Within r2SCAN, Fe₂YCa₂N₅ in Immm is found to have a largest atomic moment of 2.32 μB, a magnetisation of 0.00 T, a size of the spin polarisation at Fermi level of 0.0 % and a lead of parallel spins over the best other order of -114 meV per magnetic atom.

Be₃NiU₂ in P6₃/mmc was studied in r2SCAN (remark: the magnetic order is undecided), where its largest atomic moment equals 1.51 μB, its magnetisation equals 0.00 T, its size of the spin polarisation at Fermi level equals 0.0 % and its lead of parallel spins over the best other order equals -1 meV per magnetic atom.

Mn₂Gd₂I in P6₃/mmc was studied in r²SCAN+rVV10, where its largest atomic moment equals 7.23 μB, its magnetisation equals 0.00 T and its size of the spin polarisation at Fermi level equals 0.0 %.

AuFe₂F₃ in Imm2 was studied in r²SCAN+U, where its largest atomic moment equals 3.37 μB, its magnetisation equals 0.00 T and its lead of parallel spins over the best other order equals -17 meV per magnetic atom.

Within r²SCAN+U, MnP₂O₅F₂ in C2 is found to have a largest atomic moment of 4.20 μB, a magnetisation of 0.00 T and a lead of parallel spins over the best other order of -2 meV per magnetic atom.

ReTiBa₄O₈ in Cmmm was studied in r2SCAN, where its largest atomic moment equals 1.28 μB, its magnetisation equals 0.00 T and its lead of parallel spins over the best other order equals -91 meV per magnetic atom.

SrEuC₂O₆ in R-3 was studied in r²SCAN+rVV10 (remark: the magnetic order is undecided), where its largest atomic moment equals 6.75 μB, its magnetisation equals 0.58 T and its lead of parallel spins over the best other order equals 0.0 meV per magnetic atom.

Within r2SCAN, U₅Si₄ in C2/m is found to have a largest atomic moment of 1.32 μB, a magnetisation of 0.00 T, a size of the spin polarisation at Fermi level of 0.0 % and a lead of parallel spins over the best other order of -9 meV per magnetic atom.